DFT results

| Compound | Case | Method | Remark | Initial-state Zn 1s binding energy relative to the average for zinc in the defect-free film [eV] | Zn 1s BE shift (initial state only, same atom, defective minus pristine) [eV] |
|---|---|---|---|---|---|
| amorphous indium zinc oxide with an atomic In:Zn ratio of 1:3 | Zn atom (bonded to 4 O; 3.89 Å from the defect) at an O vacancy (charge 0; the missing O was bonded to 1 In and 3 Zn; nearest metals Zn at 1.7 Å, Zn at 1.9 Å, In at 2.2 Å, Zn at 2.4 Å and Zn at 3.1 Å) | DFT-r2SCAN | not checked against measurements; a learned potential made the glass; it may ionize in a larger cell; with the core hole its sign may differ | -0.12 | 0.12 |
| amorphous mixed oxide of indium, gallium and zinc in the atomic proportions 3:1:1 | Zn atom (bonded to 3 O; to 4 O without the defect; 1.99 Å from the defect) at an O vacancy holding one H (charge -1; as H on metal; the missing O was bonded to 2 In and 1 Zn; nearest metals Ga at 1.1 Å, Zn at 1.8 Å, Zn at 2.0 Å, In at 3.3 Å and Zn at 3.4 Å) | DFT-r2SCAN | not checked against measurements; a learned potential made the glass; it may ionize in a larger cell; metals trap two of the electrons, and in HSE06 such forms are almost never as stable as charge +1; without the cell's charged background, about 0.2 eV higher per unit of positive charge; with the core hole its sign may differ | 0.73 | 0.82 |
| amorphous mixed oxide of indium, gallium and zinc in the atomic proportions 1:1:4 | Zn atom (bonded to 4 O; 3.24 Å from the defect) at an O vacancy (charge 0; the missing O was bonded to 1 In, 1 Ga and 1 Zn; nearest metals In at 1.9 Å, Zn at 2.0 Å, Ga at 2.0 Å, Zn at 3.2 Å and Zn at 3.3 Å) | DFT-r2SCAN | not checked against measurements; a learned potential made the glass; it may ionize in a larger cell; with the core hole its sign may differ | 0.10 | 0.06 |
| amorphous mixed oxide of indium, gallium and zinc in the atomic proportions 1:1:2 | Zn atom (bonded to 4 O; 2.42 Å from the defect) at interstitial H (charge -1; as a hydroxyl; nearest metals Zn at 2.4 Å, Ga at 2.6 Å, Ga at 2.7 Å, Zn at 3.0 Å and Ga at 3.0 Å) | DFT-r2SCAN | not checked against measurements; a learned potential made the glass; metals trap two of the electrons, and in HSE06 such forms are almost never as stable as charge +1; without the cell's charged background, about 0.2 eV higher per unit of positive charge; with the core hole its sign may differ | 0.51 | -0.37 |